{"formula": "triclinic CsRbHg3Sn2S8", "sg": "P1", "xc": "r2SCAN+D3(BJ)-ATM", "enthalpy of mixing ΔH_mix from the P-1 end members Cs2Hg3Sn2S8 and Rb2Hg3Sn2S8 [meV atom⁻¹]": 0.734}